tetragonal ordered Al$_{0.5}$Ga$_{0.5}$Sb [P$\bar{4}$m2] was studied in LDA (VWN) (remark: doubtful: it includes the strain energy of another functional's geometry), where its ΔE$_{mix}$ vs. F$\bar{4}$3m GaSb and F$\bar{4}$3m AlSb equals 4.365 meV/atom.